Computed values

Crystal  Symmetry  Case  Theory  D(E) averaged from about 0.2 eV below to about 0.2 eV above EF [states/eV per atom]
Nb2Pd  #69  (100) surface, 7.2 Å film  HISS+SOC  0.679
SrPd2Si2  I4/mmm  -  HSE06  0.465
NbO8TiW2  #44  (010) surface, 6.9 Å film  r2SCAN  0.466
NbTe6Ti2  #12  two-dimensional (2D) nanosheet, 1 layer  MS-PBEl  0.555